Computed values

M-phase (P21/c) ZrO2 (-101) film with 8 layers of metal ions and vacuum on both sides, with 3 × (O replaced by NH) on each face per 35 Å² cell by r²SCAN+rVV10 (remark: not checked against measurements) => mean bond length of N bound to 4 cations (inside the film) 2.14 Å, mean Bader charge of N bound to 4 cations (inside the film) -1.68 e
substrate-free Hf0.5Zr0.5O2 film 5 cation layers thick, cut parallel to the (101) plane of the tetragonal P42/nmc crystal, indexed on a 3.6 × 3.6 × 5.2 Å cell, Hf and Zr in alternate planes, with 4 × (O replaced by NH) on each face per 45 Å² cell by r²SCAN+rVV10 (remark: not checked against measurements) => mean bond length of N bound to 4 cations (inside the film) 2.19 Å, mean Bader charge of N bound to 4 cations (inside the film) -1.67 e
substrate-free HfO2 film 8 cation layers thick, cut parallel to the (112) plane of the tetragonal P42/nmc crystal, indexed on a 3.6 × 3.6 × 5.2 Å cell, with 3 × (O replaced by NH) on each face per 36 Å² cell by r²SCAN+rVV10 (remark: not checked against measurements) => mean bond length of N bound to 4 cations (inside the film) 2.15 Å, mean Bader charge of N bound to 4 cations (inside the film) -1.69 e